Simulation summary

## ordered Rb0.8K0.2F (Immm, No. 71), neutral vacancy on the F sublattice (site 2 of 3), calculated in a cell of 30 atoms
r2SCAN meta-GGA results
total spin magnetic moment of the cell: 1 μB
maximum spin magnetic moment on a single atom: 0.021 μB

## trivanadium heptaoxide (Pmmn, No. 59), neutral vacancy on the vanadium sublattice (8-fold site), supercell of 40 atoms, under oxygen-rich conditions
rVV10 results
formation enthalpy: -0.12 eV

## lanthanum indium oxide (P21/m, No. 11), neutral vacancy on the O sublattice (site 3 of 3), 30-atom supercell, referenced to the pure elements
r²SCAN+D3(BJ)-ATM results
remark: doubtful: it includes the strain energy of another functional's geometry
formation enthalpy: 4.16 eV

## CsLi2Sb (Pmmn, No. 59), (100) facet, 14.3 Å thick
r²SCAN+SOC results
remark: doubtful: it includes the strain energy of another functional's geometry
γ_surf: 0.46 J/m2

## Ba2SrSeO6 (Fm-3m), (110) surface, 8.8 Å film
HSE06 hybrid DFT results
electron affinity: 2.68 eV

## Pd2InS3 (P-3m1, No. 164), Pb incorporated on the In sublattice, 1 of 6 replaced
HSE06 hybrid DFT results
remark: doubtful: the cells may differ in a second way, such as a distortion that only some of them made, so their differences needn't come from the stated change
electronic DOS in a window of about ±0.4 eV centered on the Fermi energy: 0.210 states/eV per atom

## LaAgOSe (P4/nmm, No. 129), Cd incorporated on the Ag sublattice, 1 of 8 replaced
r2SCAN meta-GGA results
unit-cell edge length a: 4.137 Å
lattice constant c: 9.519 Å
average distance from the dopant site to its 8 nearest neighbors: 2.899 Å
volumetric strain based on volume per atom: 1.483 %

## cubic perovskite RbUO3, Cs incorporated on the Rb sublattice, 1 of 7 replaced
LDA+U results
total spin magnetic moment of the cell: 7 μB
maximum spin magnetic moment on a single atom: 0.859 μB

## Zn8BS9 (R3m, No. 160), dopants far apart
r²SCAN+D3(BJ) results
remark: doubtful
defect pairing energy (negative when pairing is favourable): -0.249 eV

## Ti3Co3NiPtAl2 (Cm)
PET-OMat-S (machine-learned potential) results
Voigt–Reuss–Hill shear modulus: 54.75 GPa
VRH Young's modulus: 147.5 GPa
highest Γ-point phonon frequency of the simulation cell: 324.5 cm⁻¹
energy of mixing ΔE_mix (reference states: Ti3Co3Pt2Al2 and Ti3Co3Ni2Al2, both in space group C2/m): 2.396 meV per atom
ν (Hill average): 0.347
longitudinal sound speed in the polycrystalline material: 5.473 km/s

## Fe2CoGe (F-43m, No. 216), Be incorporated on the Co sublattice, 1 of 8 replaced
DFT (PBEsol) results
electronic DOS in a window of about ±0.4 eV centered on the Fermi energy: 0.629 states/eV per atom
spin polarization around the Fermi energy: -1.61 %
maximum spin magnetic moment on a single atom: 2.659 μB

## ordered Cd0.5Hg0.5Se0.5Te0.5 (Cm, No. 8)
r2SCAN meta-GGA results
formation energy per atom: -0.42 eV per atom

## RbAmO2F2 (R-3m, No. 166)
DFT (PBEsol) results
remark: without LO-TO splitting
highest optical phonon frequency at Γ: 751 cm⁻¹

## Ga4PBiSb2 (P-42m, No. 111)
r2SCAN meta-GGA results
formation energy per atom: -0.18 eV per atom

## Fe5Pt4Pd (P2/m, No. 10), Al incorporated on the Fe sublattice (next to 4 Fe, 2 Pd and 6 Pt), 1 of 20 replaced
DFT (PBEsol) results
remark: doubtful
substitutional energy: -1.68 eV

## Mg3Y3CuGe2 (P-62m), (10-10) surface, 18.6 Å film
MS-PBEl results
electron work function: 2.90 eV

## ordered Cd0.5Zn0.5O (Cmc21, No. 36), (110) facet, 9.1 Å thick
r2SCAN meta-GGA results
remark: doubtful: the cells may differ in a second way, such as a distortion that only some of them made, so their differences needn't come from the stated change
γ_surf: 1.01 J/m2

## Mg15Mn (P-6m2, No. 187), neutral vacancy on the Mg sublattice (site 5 of 5), calculated in a cell of 48 atoms
rMS-RPBEl results
remark: doubtful
total spin magnetic moment of the cell: 12.31 μB

## cubic perovskite TlMnCl3 (Pm-3m), neutral Cl vacancy, 30-atom cell, from the pure elements
DFT (PBEsol) results
formation enthalpy: 3.64 eV

## ordered PbSe0.625Te0.375 (C2/m, No. 12)
DFT (PBEsol) results
calculated widest gap in the density of states around EF: 0.347 eV
calculated energy gap between occupied and unoccupied states: 0.347 eV

## BaAuSn (Imm2)
PET-OMat-S (machine-learned potential) results
incompressibility: 41 GPa

## ordered In0.2Ga0.8P0.4As0.6 (I-4m2, No. 119)
DFT (PBEsol) results
effective mass of electrons: 0.04 m₀

## Mg2YSnN (P4/mmm), neutral Mg interstitial, 30-atom cell, from the pure elements
r²SCAN+SOC results
remark: doubtful: it includes the strain energy of another functional's geometry
formation enthalpy: 3.48 eV

## ScZr12Zn3 (P4/mmm, No. 123), W incorporated on the Zr sublattice (site 3 of 5), 1 of 24 replaced
SOGGA results
remark: doubtful: it includes the strain energy of another functional's geometry
substitutional energy: 1.01 eV